- trigonal Ga4Al4Te3Se5 [#156], Sb substituting for Se (site 2 of 5), substituted fraction x = 1/20: r2SCAN+D3(BJ) substitution energy 2.36 eV
- Au6In2Sn [C2/m]: PET-OMat-S (machine-learned potential) energy of formation -0.13 eV/atom
- tetragonal ordered Ta3W0.5Mo0.5 [#139]: DFT (PBEsol) elastic constant C33 323.0 GPa, elastic constant C44 45.49 GPa, Poisson's ratio (Hill average) 0.385, longitudinal speed of sound in a polycrystal 4.262 km/s, transverse speed of sound in a polycrystal 1.842 km/s, elastic Debye temperature 240.8 K
- tetragonal ordered Mg0.4Zn0.6S [#119], neutral S-site vacancy (site 1 of 3), simulation box of 50 atoms: PBE0-1/3 calculated widest gap near the Fermi level 4.188 eV, calculated gap between filled and empty levels 4.188 eV
- tetragonal ZnGa2SiAs4 [#121], In substituting for Ga, substituted fraction x = 1/10: DFT (r2SCAN) lattice constant a 5.659 Å, lattice constant c 11.17 Å, mean distance from the doped site to its 4 nearest neighbours 2.598 Å, change in volume per atom 1.171 %
- SrMgAg [P4/nmm]: DFT (PBEsol) lowest optical phonon at the zone centre (negative if imaginary) 69.70 cm⁻¹
- HfZrS2Se2, F substituting for S (next to 2 Hf and 1 Zr) in a sheet, 1 in 12: hybrid DFT (HSE06) (remark: doubtful) work function 4.95 eV
- Mg5PdAg4 [P4/mmm], (101) surface, 12.7 Å film: PET-MAD-S 1.6 (machine-learned potential) surface energy 1.17 J/m2
- α-CuAlBr4, (101)-oriented surface, thickness t = 5.0 Å: GAM electron affinity 3.09 eV
- Ga4AlN3P2 [C2], (100) surface, 3.8 Å film: PBEsol+D3 (remark: doubtful: it includes the strain energy of another functional's geometry) surface energy 1.79 J/m2
- tetragonal scheelite LuNbO4, (001)-oriented surface, thickness t = 8.1 Å: hybrid DFT (HSE06) ionization energy 8.43 eV
- TiMnSb [Pnma], (100) surface, 13.4 Å film: BEEF-vdW (remark: doubtful) calculated band gap 0.00 eV
- ZrTiAs2 [R3m], (11-20) surface, 7.3 Å film: DFT (r2SCAN) density of states within about 0.2 eV of the Fermi level 0.556 states/eV per atom
- orthorhombic ordered K0.6Na0.4I [#71], (100)-oriented surface, thickness t = 9.5 Å: HSE12s calculated band gap 4.28 eV
- trigonal BaOsFeO6 [#149], neutral F interstitial defect, simulation box of 27 atoms: DFT (r2SCAN) (remark: doubtful) largest spin moment on one atom 2.895 μB
- NbRu5NiAl5 [I-4m2], neutral Al vacancy (site 2 of 3), 24-atom cell: optB86b-vdW density of states within about 0.4 eV of the Fermi level 0.616 states/eV per atom